First-principles data

Formula & Case & Theory & Length of the N–H bond to the most positive H atom [Å] & Zero-point energy [kJ mol⁻¹] & co-ordination number of the indium centre \\
\hline
[In(C2H8N2)3]³⁺ in aqueous solution & octahedral, singlet, ligand bound by 6 amine N; ligand, in any protonation state: ethylenediamine & B3LYP-D4/C-PCM with no outer waters & 1.023 & 908.0 & 6 \\